Computed values

Fe64Ta16P20 glass | DFT-r2SCAN (remark: a learned potential made the glass) | harmonic heat capacity (100 K) 0.189 J/(g K) | harmonic heat capacity (150 K) 0.252 J/(g K) | harmonic heat capacity (200 K) 0.287 J/(g K) | harmonic heat capacity (250 K) 0.307 J/(g K) | harmonic heat capacity (300 K) 0.319 J/(g K) | harmonic heat capacity (400 K) 0.333 J/(g K)
Ca10Mg10Si20O60 glass, Fe incorporated on the Mg site | DFT-HSE06 (remark: this method failed its lab check; a learned potential made the glass; HSE06 spreads holes too much in silica; the carrier often lies away from the defect) | standard deviation over sites of the transition level above valence band (+2/+1) 0.08 eV
Ge7Sb35Se58 glass | r²SCAN with HSE06's shift (remark: a learned potential made the glass; this method failed a lab check: Tauc gap, between like materials) | theoretical Tauc gap 1.336 eV
Ge23Se77 glass | r²SCAN+rVV10 (remark: a learned potential made the glass) | electronic dielectric constant 6.69 | static dielectric constant 8.75
Ga30As5S65 glass | r²SCAN with HSE06's shift (remark: a learned potential made the glass) | refractive index at 1550 nm 2.276
Si56N15H29 glass (ρ = 2.368 g/cm³) | r²SCAN+rVV10 (remark: a learned potential made the glass) | pressure 5.8 GPa
Si0.65La0.3Al0.05O1.35N0.317 glass | r²SCAN+rVV10 (remark: a learned potential made the glass) | electronic dielectric constant 3.22 | static dielectric constant 12.5
Ge14Se65S21 glass | DFT-r2SCAN (remark: a learned potential made the glass) | static dielectric constant 6.749